With HSE06, we obtain for Mg on Al's site next to Sc on Al's site in wurtzite AlN (space group P63mc) (charge 0, spin 1/2, about Cs symmetry, nucleus: Mg with 4 N at 1.99 to 2.21 Å, part of the defect, 2.21 Å from the atom with the most spin) (remark: the isotropic part lacks core polarization) a ²⁵Mg A-tensor eigenvalue closest to zero of 5.76 MHz, a ²⁵Mg A-tensor eigenvalue ranked second by absolute value of 11.1 MHz and a ²⁵Mg principal hyperfine coupling constant of largest magnitude of 11.1 MHz.

With HSE06, we obtain for Cr on Mg's site in MgO (space group Fm-3m) (charge 0, spin 2, about D4h symmetry, nucleus: Mg with 6 O at 2.05 to 2.11 Å, 4.23 Å from the atom with the most spin, mean of 4 alike) (remark: the isotropic part lacks core polarization) a ²⁵Mg A-tensor eigenvalue closest to zero of -0.40 MHz, a ²⁵Mg A-tensor eigenvalue ranked second by absolute value of -0.40 MHz and a ²⁵Mg principal hyperfine coupling constant of largest magnitude of -0.65 MHz.

With HSE06, we obtain for the (Al$_\text{Ga}$ + Mg$_\text{Ga}$) complex in beta-gallium sesquioxide (space group C2/m, monoclinic) (charge +1, spin 1, on the Ga site with 6 O at a mean 2.00 Å and the Ga site with 6 O at a mean 2.00 Å, about C1 symmetry, nucleus: Mg with 6 O at 1.96 to 2.16 Å, part of the defect, 2.14 Å from the atom with the most spin) (remark: the isotropic part lacks core polarization) a ²⁵Mg A-tensor eigenvalue closest to zero of 1.70 MHz, a ²⁵Mg A-tensor eigenvalue ranked second by absolute value of 1.91 MHz and a ²⁵Mg principal hyperfine coupling constant of largest magnitude of 2.20 MHz.

With HSE06, we obtain for Mg$_\text{Hf}$ in hafnium(IV) oxide (HfO$_2$) (space group Pca2$_1$, orthorhombic) (charge -1, spin 1/2, about C1 symmetry, nucleus: Mg with 6 O at 2.10 to 2.22 Å, part of the defect, 2.11 Å from the atom with the most spin) (remark: this charge is never the stable one; the electron may be partly the host's own; the isotropic part lacks core polarization) a ²⁵Mg A-tensor eigenvalue closest to zero of 2.14 MHz, a ²⁵Mg A-tensor eigenvalue ranked second by absolute value of 2.89 MHz and a ²⁵Mg principal hyperfine coupling constant of largest magnitude of 2.90 MHz.

With HSE06, we obtain for Mg on B's site next to interstitial H in BN (space group F-43m) (charge -1, spin 1/2, about C3v symmetry, nucleus: Mg with 1 H at 1.67 Å and 4 N at 1.80 to 1.85 Å, part of the defect, 1.67 Å from the atom with the most spin) (remark: this charge is never the stable one; the isotropic part lacks core polarization) a ²⁵Mg A-tensor eigenvalue closest to zero of -0.49 MHz, a ²⁵Mg A-tensor eigenvalue ranked second by absolute value of 4.23 MHz and a ²⁵Mg principal hyperfine coupling constant of largest magnitude of 4.23 MHz.